tetragonal GeSi2 (space group I4_1/amd, No. 141), under an applied pressure of 1 GPa; TASK; theoretical Eg^dir: 0.856 eV